Computed values

r2SCAN+rVV10 run on Ge(100)-(2×1) with one SH and one H on each dimer, all SH on the same side of the dimer row, etch step (*Ge)2(*GeH)Ge(SH) + HF(g) + H2O(g) → (*Ge)2(*GeH)GeF + H2O(g) + H2S(g) (HF replacing SH, with H2O as the proton's relay), at a site where one Ge atom starts bonded to S at 2.26, Ge at 2.45, Ge at 2.46, Ge at 2.50 Å, 1.28 nm² cell (remark: not checked against measurements) finished: total adsorption energy of both molecules before reaction, negative if bound = -1.16 eV, overall reaction energy, separated reactants to separated products = 0.19 eV, lowest reaction energy found among the sites, separated reactants to separated products = 0.12 eV, energy of reaction from the isolated reactants to the adsorbed products, without desorption = -0.15 eV, co-desorption energy of the two gaseous products = 0.35 eV
r2SCAN run on monoclinic ZrO2, La-on-Zr substitution, net spin 2 μB at charge +1 and 1 μB at charge 0 (remark: the same atoms are lower as another defect; one charge would lose its carrier to a band; from an extrapolated curve; such values missed their lab check) finished: reorganization energy in charge state +1, from the optimized geometry of charge state 0 = 0.69 eV, dimensionless Huang–Rhys coupling constant S for the defect relaxing in charge state +1 from its charge 0 geometry = 20